GGA-PBE predicts that BaO6SnSrZr (Pmmm, No. 47) has a mean electron mass of 0.39 electron masses.